Formula & Space group & System & experiment & Functional & Result \\
\hline
orthorhombic dicalcium silicide & - & - & band gap 0.9 eV (298 K, from conductivity slope or optical absorption edge, not stated which) & r²SCAN & calculated band gap 0.54 eV \\
TiTaFe$_{4}$Al$_{2}$ & P4/mmm & - & - & OFR2 & density 8.47 g/cm³ \\
RbGaSe3 & P21/c & - & - & r2SCAN+rVV10 & bulk modulus 15 GPa \\
C15 ScAl$_{2}$(211) surface & - & - & - & r²SCAN & work function 3.89 eV \\
TcSn$_{15}$Ge$_{31}$Si$_{16}$O & P1 & - & - & r²SCAN & volume 24.1 Å³/atom \\
Ba$_{16}$BeV$_{7}$F$_{48}$ & P$\bar{1}$ & - & - & r2SCAN+U & shear modulus 18 GPa; Young's modulus 46 GPa \\
CsAlAs2SeS4 & P1 & temperature: 300, carriers: electrons, doping: 19 & - & r2SCAN's bands with HSE06's correction to the gap (with spin-orbit coupling) & calculated band gap with spin-orbit coupling 2.69 eV \\
Sr$_{2}$MgO$_{2}$Cl$_{2}$(001) surface & I4/mmm & - & - & r2SCAN+rVV10 & ionization potential 5.61 eV \\